Calculated properties

tetragonal MgNbCo₂ (space group P4/mmm) by RPA@PBEsol (remark: doubtful: it includes the strain energy of another functional's geometry) => heat of formation -0.01 eV/atom